First-principles data

Ge–O bond cleavage in GeF<sub>3</sub>-OSiH<sub>3</sub> (a cluster model of SiGe oxide) by aqueous OH⁻ (3 additional explicit H₂O, etchant at 1 mol L⁻¹, associative reaction path) was studied in ωB97M-V/C-PCM//B3LYP-D4 (remark: this method missed its lab check; the change with temperature is unreliable; rough, as its top isn't a saddle), where its decadic logarithm of the Eyring–Polanyi rate per bond in s⁻¹ at 80 °C with etchant at 1 mol dm⁻³ equals 4.7. Within r2SCAN, an O atom (bonded to 2 In and 1 Ga; 3.00 Å from the defect) at interstitial H (charge -1; as H on metal; nearest metals Zn at 1.6 Å, In at 2.5 Å, Zn at 2.7 Å, Zn at 3.0 Å and In at 3.1 Å) in amorphous InGaZnO<sub>4</sub> with a low mass density of 4.75 g cm⁻³ (remark: not checked against measurements; a learned potential made the glass; usually not the lowest form at this charge; includes a lasting rearrangement of the glass; without the cell's charged background, about 0.2 eV higher per unit of positive charge; with the core hole its sign may differ) is found to have an O 1s binding energy shift in the initial-state approximation, relative to the O mean in the pristine film of 0.42 eV and an initial-state oxygen 1s core-electron binding energy minus that of the same atom without the defect of 0.18 eV.